Calculated properties

We ran transition-state theory on optB88-vdW//r2SCAN+rVV10 on the reaction [C2H5O]* + MoF6 → F* + [C2H5O]MoF5 at a full inhibitor layer of ethanol (bound by EtOH + OH* → C2H5O* + H2O; 3.4 per nm²) on amorphous SiO2 with 4.1 OH per nm² (1.45 nm² cell, gas at 10 Pa) (remark: not checked against measurements; one patch of a glass that a learned potential made; the slab has a lower form; with estimated vibrations) and found that its activation energy for reaction out of the adsorbed state from the Arrhenius equation at 400 °C is 0.88 eV, its log10 of the rate constant from the adsorbed state in s⁻¹ at 400 °C is 4.7, its log10(k$_{rev}$/s⁻¹) at 400 °C is 1.4 and its base-10 logarithm of the reactive sticking coefficient, 400 °C is -8.0.
When oxygen vacancy (V_O) in amorphous gallium zinc oxide with Ga:Zn = 1:5 (mean across 8 O positions with 4-fold coordination by Zn) is calculated with HSE06 (remark: a learned potential made the glass; probably too shallow; leaves out levels buried in the valence band), the occupied defect Kohn–Sham eigenvalue relative to the CBM, charge 0 is -1.65 eV.
When the band of the symmetric N-H stretch of hydrogen-bonded NH2 bonded to Si (one mode per cell) at the reacting site after the step Mo(CO)6 → Mo(CO)5* + CO on β-Si$_3$N$_4$(0001) with NH$_2$ and NH coverages of 6.0 and 6.0 nm⁻² (A$_{cell}$ = 1.5 nm²) is calculated with PBEsol (remark: not checked against measurements; the product may have lower forms), the I$_{IR}$ per cell (E ⊥ surface) is 0.0 km/mol.
When ZrO$_2$ + 6.25 at.% Ge (cation basis), orthorhombic Pbca, antipolar (epitaxial constraint: polar phase (111), biaxial strain -2%, orientation of lowest energy for this phase, 1 SQS, Zr$_{30}$Ge$_2$O$_{64}$) is calculated with PBEsol (remark: not checked against measurements), the energy relative to the polar o-phase (Pca2_1) film is -6.7 meV per formula unit.
When the polar o-phase of Hf$_{0.5}$Zr$_{0.5}$O$_2$ (space group Pca2_1) doped with W at 12.5% of cation sites and charge-balanced by vacancies on 6.25% of cation sites (zero stress, single Zr$_{14}$Hf$_{12}$W$_4$O$_{64}$ SQS, single domain, axis 1 ∥ long axis, axis 3 ∥ P (fluorite reference)) is calculated with PBEsol (remark: not checked against measurements; the polar phase is strongly distorted; uncertain, as one strain is very soft; functionals disagree widely), the d33 is -1.9 pm/V.
We ran r2SCAN+rVV10 on single Ru atom on freestanding 1T-SnS$_2$ monolayer with one S vacancy in the top S layer (adatom site after deposition from below) (remark: this method missed its lab check) and found that its height relative to the layer mid-plane (negative below) is -2.04 Å.
When 1/6[11$\bar{2}$](111) slip in Ge in Fd$\bar{3}$m, #227 (glide set, on the plane adjacent to a pre-existing intrinsic stacking fault, as in twinning) is calculated with r²SCAN (remark: not checked against measurements), the unstable stacking energy measured from the perfect lattice, with relaxation only perpendicular to the slip plane is 1692 mJ/m², the position of the unstable stacking fault as a fraction of the slip vector (normal relaxation only) is 0.5, the peak restoring shear stress from the GSFE curve, normal-only relaxation is 22.70 GPa and the generalised planar fault energy at full slip, measured from the fault-free crystal, with relaxation restricted to the normal direction is 71.5 mJ/m².
We ran LAK on r2SCAN geometries on an O atom (bonded to 2 In and 1 Ga at 1.86 to 2.14 Å) in low-density amorphous InGaZnO$_4$ (4.75 g/cm³) (defect-free quenched configuration #8) (remark: such values missed their lab check; a learned potential made the glass) and found that its nuclear quadrupole coupling constant C_Q of ¹⁷O is 4.37 MHz.